Within CCSD(T)//PBE0-D3(BJ), the gas-phase reaction Si(iBu)(NMe2)3 → SiH(NMe2)3 + Me2C=CH2 (remark: not checked against measurements) is found to have a one-step enthalpy of the transition state relative to the reactants at 298 K of 316.3 kJ/mol.

A vacancy–vacancy defect pair (VO–VO) in monoclinic Ga2O3 (3-fold Ga-coordinated O site (mean distance 1.91 Å) and 3-fold Ga-coordinated O site (mean distance 1.87 Å), total magnetic moment 1 μB for q = +1 and 0 μB for q = 0, metastable configuration for q = 0) was studied in r2SCAN (remark: one charge is never the lowest (negative U); the host also self-traps holes; such values missed their lab check), where its luminescence band width at 0 K for capture of a hole by the defect with charge 0 equals 0.46 eV.

A carbon substitutional on aluminum (CAl) in 2H-AlN (charge -2, spin 1/2, about Cs symmetry, nucleus: Al with 4 N at 1.83 to 1.91 Å, 4.39 Å from the atom with the most spin) was studied in r²SCAN on HSE06 geometries (remark: this charge is never the stable one), where its ²⁷Al CQ equals 3.35 MHz and its atomic spin population (Voronoi partitioning) equals 0.003 electrons.

Within PBE0-D3(BJ)/SMD//B3LYP-D4, the SiF3-OSi(NH2)3 + HF2⁻ reaction in water (Si–O cleavage, silicon oxynitride cluster model) (+3 explicit H2O, 1 M etchant, associative route, 2nd alternative to the lowest route found) (remark: this method missed its lab check; rough, as a constrained structure stands in for a saddle) is found to have a ΔG‡(25 °C, largest rise from reactants or any earlier minimum) of 60.3 kJ/mol.